Calculated properties

SiC (P63mc), Ta on Si's site at the Si core of the basal 90° Shockley partial, 4H polytype, Burgers vector 1/3⟨1-100⟩, line along ⟨11-20⟩, glide plane (0001), core structure: glide set, with the single-period reconstruction, one defect per 12.3 Å of line | r2SCAN (remark: not checked against measurements) | Fermi level above the bulk VBM at which the defect at the core changes between charge states +1 and 0: 1.60 eV | Fermi level above the bulk VBM at which the defect at the core changes between charge states 0 and -1: 1.82 eV | (+1/0) transition level above the bulk valence band maximum for the defect in bulk material: 2.18 eV